interstitial O at the coincidence interface of NiAl(110) with O-terminated α-quartz SiO2(0001), one solute atom per 1.74 nm², matched at 15:8 surface cells, rotated by 30°, SiO2 strained by 2.9% and 0.8%; r²SCAN (remark: not checked against measurements; an idealized interface, with no sites tried inside the SiO2; the partner has distorted; the fracture surfaces are metastable; the conductor would break within itself first; the bare oxygen-rich face may have a lower form); free-surface segregation energy (interstitial, bulk NiAl reference, solute on the NiAl fracture face, negative = binding) -4.14 eV
NiAl(110)/WC-type TaN(0001) CSL heterointerface (Ta-terminated TaN) with interstitial H, one solute atom per 1.51 nm², matched at 13:20 surface cells, rotated by 16.1°, TaN strained by 1.5% and -0.6%; r²SCAN (remark: not checked against measurements; an idealized interface, with no sites tried inside the TaN; the host has moments that may be an artifact; the conductor would break within itself first); interstitial-solute segregation energy to the TaN fracture surface from bulk NiAl (negative for favorable segregation) -2.24 eV